Computed values

Formula	Symmetry	System	Method	Remark	Work function [eV]
(001) Hf2RuAu6 surface	C2/m	12.4 Å thin film	r²SCAN	-	4.62
Mn2Fe5Co	P-6m2	(11-20) surface, 6.1 Å film	PBEsol	doubtful	4.20